Computed values

We ran HSE on a Si atom (bonded to 3 O at 1.61 to 1.67 Å and 1 Si at 2.38 Å; 1.4 Å from the defect's centre; 0.9 Å into the amorphous SiO2 from the interface) at an O vacancy (charge 0; 1.9 Å into the amorphous SiO2 from the interface) in a stack of m-phase HfO2(001) on an amorphous SiO2 layer (remark: one small model of the interface) and found that its net charge on Si from ground-state IAO population analysis is 1.32 e. When a Si atom (bonded to 1 H at 1.61 Å, 1 Si at 2.31 Å and 3 Ge at 2.36 to 2.62 Å; bonded to the added H; 8.0 Å into the Si0.5Ge0.5 from the other interface) at interstitial H (charge -1; 7.9 Å into the Si0.5Ge0.5 from the interface) in a stack of pseudomorphic Si0.5Ge0.5 layer on the Si(001) substrate is calculated with HSE (remark: one small model of the interface), the net charge on Si from ground-state IAO population analysis is 0.14 e. When a Si atom (bonded to 1 S at 2.18 Å and 3 Si at 2.33 to 2.41 Å; bonded to the added S; 0.8 Å into the Si from the interface) at a Si dangling bond (backed by three Si, a model of the Pb1 centre) with added S (charge +1; at the interface) in a stack of SiO2/Si(001) interface is calculated with HSE (remark: one small model of the interface), the net charge on Si from ground-state IAO population analysis is 0.11 e.